Calculated properties

Compound & Symmetry & Theory & Remark & E_mix (ref. Sn2OFBr and Sn2OFI, both Cmme) [meV/atom] \\
\hline
Sn4O2F2IBr & Cmm2 & hybrid DFT (HSE06) & doubtful: it includes the strain energy of another functional's geometry & 1.919 \\